DFT results

| formula | experiment | functional | calculated minimum vertical gap between the valence and conduction bands [eV] |
|---|---|---|---|
| cinnabar HgTe | HgTe (zincblende, F-43m): band gap = 0.0 eV (298 K, zero-gap, direct) | hybrid DFT (HSE06) | 1.27 |